Calculated properties

With r²SCAN, we obtain for NiThS (P63/mmc) a crystallographic density D_x of 10.08 g/cm3, an energy above the lowest-energy combination of other phases of 173 meV atom⁻¹, a cohesive energy per atom of 5.78 eV/atom and a Fermi-level density of states of 0.14 per eV per atom.
Calculations on AlB2-type CaGa₂ with r²SCAN yield a crystallographic density D_x of 4.35 g/cm3, a cohesive energy per atom of 3.17 eV/atom and a Fermi-level density of states of 0.45 per eV per atom.
With r2SCAN+rVV10, we obtain for ScCrO3 (Pnma) a crystallographic density D_x of 4.89 g/cm3, an energy above the lowest-energy combination of other phases of 11 meV atom⁻¹ and a cohesive energy per atom of 6.49 eV/atom.
Calculations on triclinic VCl₃ (vanadium(III) chloride) (P-1) with r2SCAN+U yield a crystallographic density D_x of 2.65 g/cm3 and an energy above the lowest-energy combination of other phases of -66 meV atom⁻¹. When VCl3 (R-3) is measured, the density is 2.82 g/cm³ (293 K, pyknometry).
With r²SCAN, we obtain for ZrMnSn (P-62m) a crystallographic density D_x of 7.26 g/cm3, an energy above the lowest-energy combination of other phases of -23 meV atom⁻¹, a cohesive energy per atom of 4.49 eV/atom and a Fermi-level density of states of 0.28 per eV per atom.
With r2SCAN+D4, we obtain for monoclinic (C₄H₈O₂)(C₂Cl₂) (C2/m) a crystallographic density D_x of 1.49 g/cm3 and an energy above the lowest-energy combination of other phases of 433 meV atom⁻¹.
Calculations on monoclinic CuGe₂Y₂ (C2/m) with r²SCAN yield a crystallographic density D_x of 6.36 g/cm3, a cohesive energy per atom of 4.78 eV/atom and a Fermi-level density of states of 0.423 per eV per atom.
With r²SCAN, we obtain for tetragonal As₄CaFe₄Li (P4/mmm) a crystallographic density D_x of 5.19 g/cm3, a cohesive energy per atom of 3.77 eV/atom and a Fermi-level density of states of 0.629 per eV per atom.
With GGA-PBE, we obtain for orthorhombic AsEuTe (Pnma) a crystallographic density D_x of 7.11 g/cm3, an energy above the lowest-energy combination of other phases of 124 meV atom⁻¹, a cohesive energy per atom of 3.45 eV/atom and a Fermi-level density of states of 1.31 per eV per atom.
With r²SCAN, we obtain for hexagonal BaHgPb (P6₃mc) a crystallographic density D_x of 8.81 g/cm3, an energy above the lowest-energy combination of other phases of -11 meV atom⁻¹, a cohesive energy per atom of 2.42 eV/atom and a Fermi-level density of states of 0.09 per eV per atom.
With r2SCAN+U, we obtain for rhombohedral Fe₂O₄Sr (R-3m) a crystallographic density D_x of 4.70 g/cm3 and an energy above the lowest-energy combination of other phases of 102 meV atom⁻¹.
With r2SCAN+U, we obtain for monoclinic Al₃Cr₂Na₅O₁₀ (C2/m) a crystallographic density D_x of 3.93 g/cm3 and an energy above the lowest-energy combination of other phases of 19 meV atom⁻¹.